First-principles data

Formula & System & Method & Remark & Result \\
\hline
amorphous SiO$_{2}$ slab carrying 4.1 F atoms per nm² of surface & etch step (*O)2SiF2 + COF2(g) → (*O)SiF3 + *OCOF (COF2 breaking the Si-O back bond), at the Si that starts bonded to F at 1.56, F at 1.58, O at 1.60 and O at 1.61 Å, whose 1.61 Å bond breaks, 1.45 nm² cell & r2SCAN+rVV10 & one patch of a glass that a learned potential made; one site of one small amorphous model; the surface is metastable, as it has a lower form; charges from the smooth valence density & combined Bader charge at the saddle point of the atoms originally in the gas phase -0.27 e; total Bader charge Q of the gas-derived atoms in the adsorbed-product structure -0.27 e \\
Si & substitutional boron impurity next to a substitutional gallium impurity, charge -1, spin 1/2, about C3v symmetry, nucleus: Si with 4 Si at 2.36 to 2.40 Å, 3.63 Å from the atom with the most spin, mean of 3 alike & r2SCAN on HSE06 geometries & probably depends on the cell's size & Voronoi spin population of the atom 0.038 electrons \\